DFT results

Formula	Symmetry	System	Method	Remark	Energy of formation [eV]
CSi3	P3m1	neutral Si vacancy (next to 1 C), 36-atom simulation cell, Si-rich chemical potentials	r2SCAN+D4	doubtful: it includes the strain energy of another functional's geometry	-0.54
Pt5InPb	P4/mmm	neutral In vacancy, 28-atom cell, chemical potentials of the pure elements	DFT-PBE	-	2.49
Ag3Li3Ga2	P-6m2	neutral Ga vacancy (site 1 of 2), 24-atom cell, from the pure elements	optB86b-vdW	doubtful: it includes the strain energy of another functional's geometry	0.74
GaAl5N6	Cm	neutral N vacancy (site 4 of 6), 24-atom cell, chemical potentials of the pure elements	PET-OMat-S (machine-learned potential)	-	3.60
GaAlNP	Pmm2	neutral N vacancy, 32-atom cell, chemical potentials of the pure elements	PET-OMAD-S (machine-learned potential)	-	2.57
Ga2AlAs3	P1	neutral As on the Al site (site 2 of 2), 24-atom cell, chemical potentials of the pure elements	MACE-MPA-0 (machine-learned potential)	-	1.87
CdSnPAs	R3m	neutral Sn vacancy, 28-atom cell, chemical potentials of the pure elements	DFT (LDA)	doubtful: it includes the strain energy of another functional's geometry	1.79
Mo6PtAl	Pm-3	neutral Pt on the Al site, 32-atom cell, chemical potentials of the pure elements	DFT-PBEsol	-	0.67